Simulation summary

Calculations on the F-loss channel forming CCl⁻ in DEA to gaseous CFCl with PBE0-D3(BJ)//ωB97X-D3(BJ) (remark: not checked against measurements) yield a thermochemical threshold energy at 0 K of 3.62 eV.
Calculations on the gas-phase dissociative ionization e⁻ + ZrCl4 → ZrCl3 + Cl⁺ + 2 e⁻ with CCSD(T)//ωB97X-D3(BJ) (remark: not checked against measurements) yield a thermochemical threshold energy at 0 K of 17.78 eV.
With ωB97M-V//ωB97X-D3(BJ), we obtain for electron-impact ion-pair formation from gas-phase RhI2 giving RhI⁺ and I⁻ (remark: not checked against measurements; a ground state's spin is unsure) a thermochemical threshold energy at 0 K of 7.11 eV.
With CCSD(T)//ωB97X-D3(BJ), we obtain for the gas-phase dissociative electron attachment e⁻ + LaCl3(PH3) → LaCl2(PH3) + Cl⁻ (remark: not checked against measurements) a thermochemical threshold energy at 0 K of 1.96 eV.